CdTe (space group F-43m) doped with 9.0×10²⁰ cm⁻³ Li occupying 6.25% of the Cd sublattice, ordered doping with neutral centers, lattice parameters constrained to undoped r2SCAN+rVV10 values, excluding spin-orbit coupling / TASK on r²SCAN geometries (remark: not checked against measurements) / dopant scattering potential for holes (rms matrix element times cell volume, between states 0.68 Å⁻¹ apart and 0.19 eV from the band edge) 23 eV Å³
zinc-blende gallium phosphide [F-43m, No. 216], S–O complex (S_P–O_P), charge +1, spin 1/2, about Cs symmetry, nucleus: O with 3 Ga at 2.00 to 2.01 Å, part of the defect, 2.84 Å from the atom with the most spin / HSE06 (remark: this charge is never the stable one) / net p spin on the atom (in its PAW sphere) 0.044 electrons